Calculated properties

At the r2SCAN level, CdZn2BeS4 (No. 111) shows a minimum optical phonon frequency ω_min at the Γ point (imaginary modes negative) of 76.06 cm^-1, an orientationally averaged electronic relative permittivity εr,∞ of 5.361, an isotropically averaged refractive index n(λ → ∞) of 2.315 and a birefringence (ne − no) of -0.022.